Simulation summary

compound & space group & theory & remark & result \\
\hline
AlInZn & P4/nmm, no. 129 & HSE06 & doubtful & density of states within about 0.4 eV of the Fermi level 0.290 states/eV per atom \\
HfIn$_6$Sc$_4$Ti & I4/mmm, no. 139 & HSE06 & - & density of states within about 0.4 eV of the Fermi level 0.409 states/eV per atom; spin polarisation near the Fermi level 42.33 %; largest spin moment on one atom 1.304 μB \\
Hf3ZrPd6Ag2 & I4mm & HSEsol & - & density of states within about 0.4 eV of the Fermi level 0.310 states/eV per atom; energy of mixing from Hf2Pd3Ag and Zr2Pd3Ag in the P4mm structure -0.485 meV/atom \\
Al$_3$CoNiTi & I4/mmm, no. 139 & r²SCAN & doubtful: the cells may be in different spin or electronic states, so their differences needn't come from the stated change & density of states within about 0.4 eV of the Fermi level 0.438 states/eV per atom; energy of mixing from TiNi2Al3 and TiCo2Al3 in the P4/mmm structure -7.097 meV/atom \\